## Si-I, Co_{Si}, charge -2, spin 3/2, about Td symmetry, nucleus: Si with 4 Si at 2.35 to 2.36 Å, 7.71 Å from the atom with the most spin, mean of 12 alike
hybrid DFT (HSE06) results
remark: sensitive to the k-mesh
N↑ − N↓ in the atom's Voronoi cell: 0.004 electrons
l = 1 component of the spin population in the atom's PAW sphere: 0.002 electrons

## β-Si3N4 (P63/m), C on N's site next to interstitial H, charge -1, spin 1/2, on the N site with 3 Si at a mean 1.74 Å, about Cs symmetry, nucleus: Si with 4 N at 1.71 to 1.73 Å, 3.11 Å from the atom with the most spin, mean of 2 alike
r2SCAN on HSE06 geometries results
remark: this charge is never the stable one
N↑ − N↓ in the atom's Voronoi cell: 0.025 electrons

## monoclinic HfO₂ (P2₁/c), (Ti_{Hf}–V_{O}) defect complex, charge 0, spin 1, on the O site with 3 Hf at a mean 2.08 Å, about C1 symmetry, nucleus: Hf with 7 O at 2.06 to 2.26 Å, 3.33 Å from the atom with the most spin
DD-PBE0 on HSE06 geometries results
N↑ − N↓ in the atom's Voronoi cell: 0.007 electrons

## 4H-SiC (P6₃mc), (F_{C}–Oᵢ) defect complex, 4H polytype, charge 0, spin 1/2, on the quasi-cubic site of C, about Cs symmetry, nucleus: F with 2 Si at 1.77 Å, part of the defect, 1.77 Å from the atom with the most spin
r2SCAN on HSE06 geometries results
remark: probably depends on the cell's size
N↑ − N↓ in the atom's Voronoi cell: 0.018 electrons